Computed values

RuTeTi(110) surface (space group #216); r²SCAN (remark: on (110), next to Ru and Ti); Ea(H₂* dissociation, r2SCAN) 0.18 eV; transition-state energy ETS for dissociative adsorption of H₂ (r²SCAN) -0.14 eV; r2SCAN energy of H₂ fragments coadsorbed on neighboring sites -1.05 eV
O₆RbW₂(100) surface (space group #51); r²SCAN (remark: on (100), next to W); Ea(H₂* dissociation, r2SCAN) 0.17 eV; r2SCAN E_act for surface dissociation of H₂ (gas-phase initial state) 0.09 eV; transition-state energy ETS for dissociative adsorption of H₂ (r²SCAN) 0.09 eV
La3GeTe2 (space group Fddd), (010) surface; r²SCAN (remark: on (010), next to Ge and La); Ea(H₂* dissociation, r2SCAN) 0.42 eV; r2SCAN E_act for surface dissociation of H₂ (gas-phase initial state) 0.27 eV; r2SCAN energy of H₂ fragments coadsorbed on neighboring sites 0.07 eV; transition-state energy ETS for dissociative adsorption of H₂ (r²SCAN) 0.27 eV
double perovskite Ba₂O₆ReY(100) surface; r²SCAN (remark: on the BaO side of (100), nearest to O); Ea(H₂* dissociation, r2SCAN) 0.08 eV; transition-state energy ETS for dissociative adsorption of H₂ (r²SCAN) -0.10 eV; r2SCAN energy of H₂ fragments coadsorbed on neighboring sites -0.24 eV
Cu₄NiZn(131) surface (space group #65); r²SCAN (remark: on (131), nearest to Ni); Ea(H₂* dissociation, r2SCAN) 0.05 eV; r2SCAN energy of H₂ fragments coadsorbed on neighboring sites -1.13 eV; transition-state energy ETS for dissociative adsorption of H₂ (r²SCAN) -0.42 eV
CoSn₄V(110) surface (space group #125); r²SCAN (remark: on the second side of (110), next to Co and V); Ea(H₂* dissociation, r2SCAN) 0.09 eV; transition-state energy ETS for dissociative adsorption of H₂ (r²SCAN) -0.13 eV; r2SCAN energy of H₂ fragments coadsorbed on neighboring sites -0.31 eV
AlGe₂Te₃Zr₃(010) surface (space group #59); r²SCAN (remark: on (010), nearest to Ge and Zr); Ea(H₂* dissociation, r2SCAN) 0.27 eV; transition-state energy ETS for dissociative adsorption of H₂ (r²SCAN) -0.04 eV; r2SCAN energy of H₂ fragments coadsorbed on neighboring sites -0.90 eV
Ga₂Hf₂N(101̄0) surface (space group #194); r²SCAN (remark: on (10−10), next to Hf); Ea(H₂* dissociation, r2SCAN) 0.15 eV; transition-state energy ETS for dissociative adsorption of H₂ (r²SCAN) -0.06 eV; r2SCAN energy of H₂ fragments coadsorbed on neighboring sites -1.57 eV
Cu₃Pd₁₂S₇Sn(101̄1) surface (space group #160); r²SCAN (remark: on the Pd2SnS side of (10−11), next to Pd); Ea(H₂* dissociation, r2SCAN) 0.27 eV; transition-state energy ETS for dissociative adsorption of H₂ (r²SCAN) -0.07 eV; r2SCAN energy of H₂ fragments coadsorbed on neighboring sites -0.32 eV
Bi₁₆Cu₄Li₆Mg₅Ni₁₄(0001) surface (space group #166); r²SCAN (remark: on (0001), next to Ni); Ea(H₂* dissociation, r2SCAN) 0.36 eV; r2SCAN energy of H₂ fragments coadsorbed on neighboring sites -0.10 eV
GaGeHf(131) surface (space group #63); r²SCAN (remark: on (131), next to Ga and Hf); Ea(H₂* dissociation, r2SCAN) 0.19 eV; transition-state energy ETS for dissociative adsorption of H₂ (r²SCAN) -0.21 eV